Simulation summary

Within r²SCAN+D3(BJ), Mg$_3$PtGa$_3$Ge$_2$ (10-10) (P-62m, hexagonal) (11.7 Å film) is found to have an average DOS within approximately ±0.2 eV of the Fermi level of 0.224 states/eV per atom.

Within r2SCAN, CoNiAs (110) (F-43m, cubic) (7.6 Å film) is found to have an average DOS within approximately ±0.2 eV of the Fermi level of 0.852 states/eV per atom.